{"formula": "(100)-oriented TiN with 5.6 × 10¹⁴ chlorine atoms/cm² added to its bare surface", "case": "recoil ejection of TiCl from the surface, kick along the outward normal to the group TiCl as a whole, which has 5 Ti-N bonds to the surface and whose Ti lies 2.25 Å below the highest atom, 0.71 nm² cell at 0 K, one trajectory after a recoil of 8.294 eV", "xc": "r2SCAN molecular dynamics", "max. TiCl restoring force [eV/Å]": 4.44, "Δz of TiCl at F_max [Å]": 1.26, "θ of ejected TiCl (from the normal, on clearing the surface) [deg]": 3, "in-plane centre-of-mass kinetic energy of the TiCl group as it comes free [eV]": 0.00, "ro-vibrational KE of TiCl upon detachment from the surface [eV]": 0.14, "total kinetic energy of the slab atoms at the moment the TiCl comes clear [eV]": 0.50}